Q: What does r2SCAN meta-GGA give for interstitial In in a-SiN:H with 20 at.% H (q = +3, average of the lowest-energy sites of the cells) (remark: this method missed its lab check; the glass is a bond-switching model; the guest binds to a flaw of the glass in some cells)?
A: The separation of the indium atom from its closest neighbor is 2.12 angstrom.